Q: What does r²SCAN give for a (120) slab of IrSiAs in Pmn2$_{1}$, no. 31?
A: The work function is 5.03 eV.

Q: What does r²SCAN give for SmMnSi$_{2}$ in Cmcm, no. 63?
A: The bulk modulus B$_{0}$ is 89 GPa.

Task: estimate the HSE06 result for Ho$_{3}$Th$_{2}$Pa$_{3}$O$_{16}$ in Im-3m, no. 229 (remark: 4f levels left out).
Answer: computed smallest direct band-gap energy E$_{g}$,dir 4.69 eV

Task: estimate the r2SCAN, without spin-orbit coupling, over all directions result for Y4Al4O11 in P1.
Answer: electron effective mass m* 2.23 m_0

Task: estimate the an optimally tuned hybrid (PBE-based, with a spin-orbit correction) result for Th$_{3}$SbN$_{3}$ in C2/m, no. 12.
Answer: computed optimally tuned hybrid-functional separation between the lowest direct gap and the fundamental gap 0.21 eV

Task: estimate the r²SCAN result for TaPd$_{6}$Cu$_{2}$ in P-31m, no. 162.
Answer: bulk modulus B$_{0}$ 180 GPa

Q: What does r2SCAN+U give for Ba$_{2}$In$_{2}$O$_{5}$ (barium indate) in Ama2, no. 40?
A: The magnetic moment per atom is 0.00 Bohr magnetons per atom.

Task: estimate the r²SCAN result for AcBi$_{12}$Sc$_{11}$O$_{36}$ in P1, no. 1.
Answer: volumetric mass density 7.52 g/cm^3 and cohesive energy per atom 5.49 eV/atom

Task: estimate the r²SCAN result for LiNi$_{4}$Co$_{4}$Ga$_{3}$O$_{16}$ in C2, no. 5.
Answer: E$_{form}$ -1.54 eV/atom

Q: What does r2SCAN+U give for interstitial O in La8Ni3CoO16 in Pmma?
A: The ΔV$_{rel}$(O_i) is 8.8 Å3, the net spin moment change of the simulation cell after inserting one oxygen atom is 0.00 μ_B and the absolute value of the volume change upon addition of a single oxygen atom is 8.8 Å3.

Q: What does r2SCAN+rVV10 give for Na$_{5}$Mg$_{10}$In$_{4}$GaTe$_{20}$ in I-4, no. 82?
A: The mean atomic volume is 35.0 Å³/atom.

Q: What does r²SCAN give for a (001) slab of Ba$_{3}$GeO in Pnma, no. 62?
A: The γ$_{surf}$ is 0.51 J m⁻².